At the r²SCAN+rVV10 level, an ordered Hg0.75Cd0.25Te(100) slab in P-43m (top layer a half-occupied layer of Hg, then 2 Te) shows a mean of the two principal surface stresses (tension positive) of 0.4 N/m.
According to r2SCAN meta-GGA, the (20-1) facet of VAs2 (vanadium diarsenide) in C2/m (top layer As, then As and V) has a mean of the two principal surface stresses (tension positive) of 1.0 N/m.
At the r2SCAN meta-GGA level, a RuSb(001) slab in Pnma (top layer Sb, then Ru) shows a mean of the two principal surface stresses (tension positive) of 0.6 N/m.
According to r2SCAN meta-GGA, a delafossite AgO2Rh(10-11) slab in R-3m (top layer a half-occupied layer of Ag, then O) has a mean of the two principal surface stresses (tension positive) of 0.7 N/m.